We ran rev-vdW-DF2 on MgGeO2 [P4mm] and found that its electron band mass is 0.61 m_0.
We ran DFT (PBE) on AlIn2ScN4 [Fmmm] and found that its E_form is -0.47 eV atom⁻¹.
When FeCu3 [P4/mmm] is calculated with PET-OMat-S (machine-learned potential) (remark: doubtful), the E_form is 0.20 eV atom⁻¹.
When Sn4Cu4PdAu3 [Amm2] is calculated with SevenNet-l3i5 (machine-learned potential), the polycrystalline shear modulus in the Voigt-Reuss-Hill approximation is 18.24 GPa, the Hill-averaged Young's modulus is 51.42 GPa, the isotropic Poisson ratio (VRH) is 0.409, the longitudinal wave velocity of the polycrystalline aggregate is 3.332 km/s, the polycrystalline transverse sound velocity is 1.304 km/s and the θD^el is 166.7 K.
When a 2D sheet of WMoSe4 is calculated with rev-vdW-DF2, the electron affinity (EA) is 3.88 eV.
We ran DFT (PBEsol) on monoclinic strontium zinc tungstate (+0.75% uniaxial strain along [010]) (remark: doubtful) and found that its harmonic mean of the directional hole effective masses is 0.865 m_0.
We ran RPBE on Li2TaNbO6 [R3] (remark: doubtful) and found that its electron band mass is 3.04 m_0.
We ran DFT (PBE) on zinc-blende carborundum (+1% biaxial strain in the (001) plane) and found that its elastic strain energy is 2.696 meV per atom and its average of the two in-plane principal stresses (tension taken as positive) is 4.122 GPa.
When Li2ZrN2 (lithium zirconium nitride) [P-3m1] is calculated with DFT (PBEsol), the polycrystalline shear modulus in the Voigt-Reuss-Hill approximation is 119.7 GPa, the Hill-averaged Young's modulus is 279.6 GPa, the elastic stiffness constant C11 is 367.0 GPa, the elastic stiffness constant C12 is 69.15 GPa and the elastic stiffness constant C13 is 58.93 GPa.
When SnPb4Se5 [I4/mmm] is calculated with DFT (PBE) (remark: doubtful: the gap is so narrow that the bands may be crossed or inverted), the computed lowest direct band-gap energy E_dir is 0.127 eV.
When GeSi6C [Pm] (+2.4% uniaxial strain along [010]) is calculated with MACE-MPA-0 (machine-learned potential), the atomic volume is 18.1 A^3/atom.
When a 2D sheet of BN (boron nitride) (+1% biaxial strain in its plane) is calculated with DFT-LDA, the frequency of the lowest Γ-point optical mode (negative values denote imaginary frequencies) is 828.5 1/cm.
When TaBiC2 [P3m1] is calculated with SevenNet-0 (machine-learned potential) (remark: doubtful: it includes the strain energy of another functional's geometry), the E_form is 0.64 eV atom⁻¹.
When fluorite-type CoSi2 [Fm-3m] (-3% biaxial strain in the (001) plane) is calculated with SevenNet-0 (machine-learned potential) (remark: without LO-TO splitting), the ω_max(Γ) is 337 1/cm.
We ran DFT (PBEsol) on Rh3Pt5 [I4/mmm] (-0.5% biaxial strain in the (001) plane) and found that its lattice parameter along the a axis is 5.445 Å, its c lattice constant is 7.768 Å, its density is 18.52 g/cc, its mean distance to the closest neighbouring atom is 2.722 Å, its distance from platinum to the closest atom in its first coordination shell is 2.722 Å and its maximum distance from Pt to its first-shell neighbors is 2.734 Å.
We ran PBE+U on SnCrLiO4 [Imma] and found that its E_form is -2.28 eV atom⁻¹.